{"compound": "Hf2ON2", "space_group": "C2/m", "method": "r²SCAN", "electrons per atom (filled shells, Hf 5d)": 1.9, "band centre from the valence band top (filled shells, Hf 5d) [eV]": -3.39, "electrons per atom (filled shells, O 2p)": 5.0, "band centre from the valence band top (filled shells, O 2p) [eV]": -3.71, "electrons per atom (filled shells, N 2p)": 4.2, "band centre from the valence band top (filled shells, N 2p) [eV]": -2.34}
{"compound": "SrPt2Al4", "space_group": "Pnma", "method": "r²SCAN", "field gradient Vzz (Sr) [×10²¹ V/m²]": 4.48, "field gradient's asymmetry (Sr)": 0.59, "quadrupole coupling size (Sr) [MHz]": 33.1, "highest NQR line (Sr) [MHz]": 5.35}
{"compound": "Pt2CuIn4", "space_group": "R-3m", "method": "r²SCAN", "states at Fermi level with spin-orbit coupling [per eV per atom]": 0.40}
{"compound": "Na3Pd3Cd2", "space_group": "P-62m", "method": "r²SCAN", "interband ε2 (0.5 eV)": 38, "interband ε2 (0.75 eV)": 40, "interband ε2 (1 eV)": 31, "interband ε2 (1.25 eV)": 13, "interband ε2 (1.5 eV)": 13, "interband ε2 (2 eV)": 11}
{"compound": "Nb2CuSn", "space_group": "P4/mmm", "method": "r²SCAN", "nearest neighbours (Cu–Sn) [Å]": 2.80, "nearest neighbours (Nb–Nb) [Å]": 2.80}
{"compound": "Cu2CoO3", "space_group": "Pmmn", "method": "r2SCAN+U shifted to the HSE06 gap", "refractive index at long wavelengths": 2.50, "electronic permittivity": 6.27, "refractive index at 589 nm": 2.73, "birefringence at long wavelengths": 0.802, "birefringence at 589 nm": 1.103, "Abbe number": 7.8}
{"compound": "LiBa2Al(CN2)4", "space_group": "P2_12_12_1", "method": "r²SCAN", "electrons per atom (filled shells, N 2p)": 4.1, "band centre from the valence band top (filled shells, N 2p) [eV]": -2.86}
{"compound": "BiNpO4(OH)2", "space_group": "P-1", "method": "HSE06", "calculated least direct gap [eV]": 2.45, "calculated band gap with spin-orbit coupling [eV]": 2.04, "calculated least direct gap with spin-orbit coupling [eV]": 2.08}
{"compound": "CaMgAu", "space_group": "P4/nmm", "method": "r²SCAN", "electrons per atom (filled shells, Au 5d)": 9.8, "band centre from the Fermi level (filled shells, Au 5d) [eV]": -4.96}
{"compound": "Cs2LiCdBr5", "space_group": "Cmc21", "method": "r2SCAN+rVV10", "electron mass (along a) [m_e]": 0.39, "electron mass (along b) [m_e]": 0.52, "electron mass (along c) [m_e]": 0.58}
{"compound": "YNi2Zn2", "space_group": "I4/mmm", "method": "r²SCAN", "nearest neighbours (Ni–Zn) [Å]": 2.37, "nearest neighbours (Y–Zn) [Å]": 3.01}
{"compound": "Ba2V2Te2O11", "space_group": "P2_1/m", "method": "r²SCAN", "nearest neighbours (V–O) [Å]": 1.64, "nearest neighbours (Te–O) [Å]": 1.84, "nearest neighbours (Ba–O) [Å]": 2.66}
{"compound": "Ba2PdTiO6", "space_group": "Fm-3m", "method": "r²SCAN", "electron density of states mass [m_e]": 3.7, "effective density of conduction states at 300 K [per cm³]": 1.8e+20, "distance to the next conduction band [eV]": 0.00, "hole mass [m_e]": 3.7, "hole density of states mass [m_e]": 14, "effective density of valence states at 300 K [per cm³]": 1.3e+21}
{"compound": "Zr2Ir", "space_group": "Pnma", "method": "r²SCAN", "unscreened plasma energy of free electrons [eV]": 3.18, "least unscreened plasma energy over polarisations [eV]": 2.86, "lowest plasmon [eV]": 14.47, "sunlight absorbed by an opaque piece [%]": 47, "daylight through a 10 nm film [%]": 25, "width of hyperbolic range [eV]": 0.00}
{"compound": "Ga2(TeO3)3·3H2O", "space_group": "R3c", "method": "r2SCAN shifted to the HSE06 gap", "onset of direct absorption at 1 per μm [eV]": 5.33, "calculated onset above band gap [eV]": 0.03, "onset of direct absorption at 10 per μm [eV]": 5.51, "direct absorption at 589 nm [per μm]": 0.00, "efficiency of an ideal solar cell 0.5 μm thick by direct absorption [%]": 0.0}
{"compound": "Cs2PtNpO6", "space_group": "I4/mmm", "method": "r²SCAN", "sizes of spin moments (with spin-orbit coupling, Pt) [μB]": 0.50, "sizes of spin moments (with spin-orbit coupling, Np) [μB]": 0.79}
{"compound": "HfZrFeNi", "space_group": "F-43m", "method": "r²SCAN", "net magnetic moment [μB per atom]": 0.35}
{"compound": "Pd12GeBi3", "space_group": "P4/mmm", "method": "r²SCAN", "states at the Fermi level [per eV per atom]": 0.69}
{"compound": "Tl10Hg3Cl16", "space_group": "I4/m", "method": "r2SCAN+rVV10", "band centre from the valence band top (filled shells, Cl 3p) [eV]": -1.82}
{"compound": "Rb2Al2O(OH)6", "space_group": "Aea2", "method": "r²SCAN", "calculated band gap [eV]": 5.18}
{"compound": "Cs3PbZn2F9", "space_group": "P-3m1", "method": "r²SCAN", "distance to the next valence band [eV]": 1.29}
{"compound": "Y2RhCu", "space_group": "P2_1/m", "method": "r²SCAN", "elastic constant (C46) [GPa]": 5.3}
{"compound": "Y2Zn3Al", "space_group": "Imm2", "method": "r²SCAN", "reflectance (450 nm) [%]": 32, "reflectance (550 nm) [%]": 46, "reflectance (633 nm) [%]": 62, "reflectance (650 nm) [%]": 64}
{"compound": "Ru2ZrAl", "space_group": "P4/mmm", "method": "r²SCAN", "colour CIELAB (L*)": 72, "colour CIELAB (a*)": -3, "colour CIELAB (b*)": -3, "colour CIELAB (C*)": 4}
{"compound": "TbCoSn2", "space_group": "P-1", "method": "r²SCAN", "volume [Å³ per atom]": 22.1}
{"compound": "SrBiCuSe3", "space_group": "P2_1/m", "method": "r2SCAN+rVV10", "electron density of states mass [m_e]": 0.88, "effective density of conduction states at 300 K [per cm³]": 2.1e+19, "distance to the next conduction band [eV]": 0.32, "hole mass [m_e]": 1.3, "hole density of states mass [m_e]": 4.5, "effective density of valence states at 300 K [per cm³]": 2.4e+20}
{"compound": "CaGa2Ge", "space_group": "Pnma", "method": "r²SCAN", "mean interband ε2 from 800 to 2500 nm": 33}
{"compound": "Y6Fe9Al5", "space_group": "I4/mcm", "method": "r²SCAN", "formation energy [eV per atom]": -0.23}
{"compound": "SrCaIrSi", "space_group": "R3m", "method": "r2SCAN+rVV10", "permittivity at 633 nm (ε1)": -1.2, "permittivity at 633 nm (ε2)": 8.6}
{"compound": "SrNi2Sn", "space_group": "Pmma", "system": "Mössbauer signal from 119Sn nuclei", "method": "r²SCAN", "isomer shift against CaSnO3 or SnO2 (Sn) [mm/s]": 1.96, "quadrupole splitting (Sn) [mm/s]": 0.63, "field gradient Vzz (Sn) [×10²¹ V/m²]": -7.53, "field gradient's asymmetry (Sn)": 0.25}
{"compound": "ordered LiTa0.5Nb0.5Se2", "space_group": "P-6m2", "method": "r²SCAN", "electrons per atom (filled shells, Ta 5d)": 4.1, "band centre from the valence band top (filled shells, Ta 5d) [eV]": -3.24, "electrons per atom (filled shells, Nb 4d)": 4.2, "band centre from the valence band top (filled shells, Nb 4d) [eV]": -3.23, "electrons per atom (filled shells, Se 4p)": 4.6, "band centre from the valence band top (filled shells, Se 4p) [eV]": -4.42}
{"compound": "La2MnRh4Ge3", "space_group": "P-4m2", "method": "r²SCAN", "states at the Fermi level [per eV per atom]": 0.57}